First-principles data

formula	system	method	remark	total electron-impact ionization cross section at 12 eV [Å²]	total electron-impact ionization cross section at 15 eV [Å²]	total electron-impact ionization cross section at 20 eV [Å²]	total electron-impact ionization cross section at 30 eV [Å²]	total electron-impact ionization cross section at 50 eV [Å²]	total electron-impact ionization cross section at 70 eV [Å²]
gaseous InCl3(PH3)	name: trichloro(phosphine)indium	binary-encounter-Bethe (BEB) theory on Hartree-Fock orbitals with an ωB97M-V threshold	not checked against measurements	0.122	2.26	6.39	11.8	16.2	17.0
gaseous XeF	name: xenon monofluoride	binary-encounter-Bethe (BEB) theory on Hartree-Fock orbitals with an ωB97M-V threshold	not checked against measurements; its ionization threshold is unsure	0.0104	0.784	2.15	3.98	5.42	5.69
gaseous MeNO2	name: nitromethane	binary-encounter-Bethe (BEB) theory on Hartree-Fock orbitals with an ωB97M-V threshold	not checked against measurements	0.0334	0.349	1.27	3.33	5.53	6.33
gaseous TiCl(OH)3	name: chlorotrihydroxotitanium	binary-encounter-Bethe (BEB) theory on Hartree-Fock orbitals with an ωB97M-V threshold	not checked against measurements; Hartree-Fock's electronic state may differ from DFT's	0.207	1.07	3.42	7.00	10.2	11.2
gaseous CoF2(NH2)	name: amidodifluorocobalt	binary-encounter-Bethe (BEB) theory on Hartree-Fock orbitals with an ωB97M-V threshold	not checked against measurements; Hartree-Fock's electronic state may differ from DFT's	0.0753	0.330	1.23	3.27	5.50	6.40
gaseous ZnFI	name: fluoroiodozinc	binary-encounter-Bethe (BEB) theory on Hartree-Fock orbitals with an ωB97M-V threshold	not checked against measurements	0.677	1.98	3.92	6.28	8.01	8.31
gaseous TiCl3(OMe)	name: trichloro(methoxo)titanium	binary-encounter-Bethe (BEB) theory on Hartree-Fock orbitals with an ωB97M-V threshold	not checked against measurements; Hartree-Fock's electronic state may differ from DFT's	0.0821	1.33	4.98	10.2	14.6	15.6
gaseous GeHMe2Cl	name: chlorodimethylgermane	binary-encounter-Bethe (BEB) theory on Hartree-Fock orbitals with an ωB97M-V threshold	not checked against measurements	0.245	1.49	4.50	8.72	12.0	12.5
gaseous CuO2	name: copper dioxide	binary-encounter-Bethe (BEB) theory on Hartree-Fock orbitals with an ωB97M-V threshold	not checked against measurements; its ionization threshold is unsure; Hartree-Fock's electronic state may differ from DFT's; a ground state's spin is unsure	0.0839	0.382	1.28	2.82	4.47	5.14
gaseous GeH3Cl	name: chlorogermane	binary-encounter-Bethe (BEB) theory on Hartree-Fock orbitals with an ωB97M-V threshold	not checked against measurements	0.171	1.13	3.20	5.84	7.65	7.81
gaseous TeO2(OH)2	name: dihydroxodioxotellurium	binary-encounter-Bethe (BEB) theory on Hartree-Fock orbitals with an ωB97M-V threshold	not checked against measurements	0.0177	0.341	1.82	4.71	7.65	8.74
gaseous SbFBr2	name: dibromofluoroantimony	binary-encounter-Bethe (BEB) theory on Hartree-Fock orbitals with an ωB97M-V threshold	not checked against measurements	0.348	2.14	5.09	8.89	11.7	12.1
gaseous B(CH2tBu)Cl2	name: dichloro(neopentyl)borane	binary-encounter-Bethe (BEB) theory on Hartree-Fock orbitals with an ωB97M-V threshold	not checked against measurements	0.142	1.67	6.26	13.2	19.1	20.4
gaseous OsO2	name: osmium dioxide	binary-encounter-Bethe (BEB) theory on Hartree-Fock orbitals with an ωB97M-V threshold	not checked against measurements; Hartree-Fock's electronic state may differ from DFT's	0.0952	0.578	1.91	4.12	6.13	6.78
gaseous WH6	name: tungsten hexahydride	binary-encounter-Bethe (BEB) theory on Hartree-Fock orbitals with an ωB97M-V threshold	not checked against measurements; Hartree-Fock's electronic state may differ from DFT's	0.262	1.50	3.75	6.45	8.10	8.24
gaseous MoO3	name: molybdenum trioxide	binary-encounter-Bethe (BEB) theory on Hartree-Fock orbitals with an ωB97M-V threshold	not checked against measurements; Hartree-Fock's electronic state may differ from DFT's	0.0303	0.455	1.89	4.31	6.63	7.49
gaseous TaCl4(OiPr)	name: tetrachloro(isopropoxo)tantalum	binary-encounter-Bethe (BEB) theory on Hartree-Fock orbitals with an ωB97M-V threshold	not checked against measurements; Hartree-Fock's electronic state may differ from DFT's	0.151	1.92	7.47	15.5	22.4	24.0
gaseous Hf(CF3)Cl3	name: trichloro(trifluoromethyl)hafnium	binary-encounter-Bethe (BEB) theory on Hartree-Fock orbitals with an ωB97M-V threshold	not checked against measurements; Hartree-Fock's electronic state may differ from DFT's	0.0400	0.726	3.93	9.06	13.9	15.4
gaseous InCl3(OH2)	name: aquatrichloroindium	binary-encounter-Bethe (BEB) theory on Hartree-Fock orbitals with an ωB97M-V threshold	not checked against measurements	0.198	2.05	5.56	10.1	14.1	15.0
gaseous TaO(OH)3	name: trihydroxooxotantalum	binary-encounter-Bethe (BEB) theory on Hartree-Fock orbitals with an ωB97M-V threshold	not checked against measurements; Hartree-Fock's electronic state may differ from DFT's	0.0581	0.629	2.51	5.73	8.81	9.96
gaseous WF5(SMe)	name: pentafluoro(methanethiolato)tungsten	binary-encounter-Bethe (BEB) theory on Hartree-Fock orbitals with an ωB97M-V threshold	not checked against measurements; Hartree-Fock's electronic state may differ from DFT's	0.226	0.820	2.37	6.54	10.9	12.6
gaseous PtOBr	name: bromooxoplatinum	binary-encounter-Bethe (BEB) theory on Hartree-Fock orbitals with an ωB97M-V threshold	not checked against measurements; its ionization threshold is unsure; Hartree-Fock's electronic state may differ from DFT's; a ground state's spin is unsure; spin-contaminated	0.433	1.62	3.89	6.98	9.51	10.1
gaseous SbOCl	name: chlorooxoantimony	binary-encounter-Bethe (BEB) theory on Hartree-Fock orbitals with an ωB97M-V threshold	not checked against measurements	0.223	1.21	3.23	5.91	8.04	8.46
gaseous Sn(GeH3)Cl3	name: trichloro(germyl)tin	binary-encounter-Bethe (BEB) theory on Hartree-Fock orbitals with an ωB97M-V threshold	not checked against measurements	0.227	2.00	6.38	12.0	16.1	16.6
gaseous ZrCl(OH)3	name: chlorotrihydroxozirconium	binary-encounter-Bethe (BEB) theory on Hartree-Fock orbitals with an ωB97M-V threshold	not checked against measurements; Hartree-Fock's electronic state may differ from DFT's	0.217	1.31	3.91	7.70	11.0	12.1
gaseous ZnMeF	name: fluoro(methyl)zinc	binary-encounter-Bethe (BEB) theory on Hartree-Fock orbitals with an ωB97M-V threshold	not checked against measurements	0.0559	0.365	1.56	3.50	5.45	6.14
gaseous GaCl2(OSiH3)	name: dichloro(siloxo)gallium	binary-encounter-Bethe (BEB) theory on Hartree-Fock orbitals with an ωB97M-V threshold	not checked against measurements	0.126	1.38	4.58	9.07	12.7	13.5
gaseous AlCl(OH)2	name: chlorodihydroxoaluminium	binary-encounter-Bethe (BEB) theory on Hartree-Fock orbitals with an ωB97M-V threshold	not checked against measurements	0.00316	0.627	2.53	5.39	7.93	8.63
gaseous SiHMeCl2	name: dichloro(methyl)silane	binary-encounter-Bethe (BEB) theory on Hartree-Fock orbitals with an ωB97M-V threshold	not checked against measurements	0.0923	1.10	4.02	8.15	11.4	12.0
gaseous RuH2(PF3)4	name: dihydridotetrakis(trifluorophosphine)ruthenium	binary-encounter-Bethe (BEB) theory on Hartree-Fock orbitals with an ωB97M-V threshold	not checked against measurements; Hartree-Fock's electronic state may differ from DFT's	0.342	1.42	3.79	10.9	19.2	22.7
gaseous TaOCl3	name: trichlorooxotantalum	binary-encounter-Bethe (BEB) theory on Hartree-Fock orbitals with an ωB97M-V threshold	not checked against measurements; Hartree-Fock's electronic state may differ from DFT's	0.00672	0.990	4.25	8.72	12.5	13.4
gaseous NiCl2(OH2)	name: aquadichloronickel	binary-encounter-Bethe (BEB) theory on Hartree-Fock orbitals with an ωB97M-V threshold	not checked against measurements; Hartree-Fock's electronic state may differ from DFT's	0.173	1.67	4.10	7.50	10.4	11.2